Computed values

Crystal	System	Functional	Remark	Atoms-in-molecules (AIM) charge on Ta in the ground state [e]	Bader charge on Ta in the core-hole state, including the charge of the hole [e]
clean, distorted cubic TaN(100) surface	surface Ta atom (bonded to 4 N, and to N of the adsorbate; 0.5 Å below the adsorbate-free surface's top heavy atom) beside intact adsorbed W(NtBu)2(NMe2)2, coverage 0.65 per nm²	r2SCAN on r2SCAN+rVV10 geometries	the thin slab distorts; the surface is metastable, as it has a lower form; at best metastable, as a reacted form is lower; a bond of the surface opens	1.59	1.03